DFT results

Ca<sub>3</sub>GaO (calcium gallium oxide) (Pm-3m), Cd at the Ga position (Cd<sub>Ga</sub>), 1 out of 8 by r2SCAN → lattice constant a 4.785 Å, mean distance from the doped site to its 12 nearest neighbours 3.429 Å, change in volume per atom 0.652 %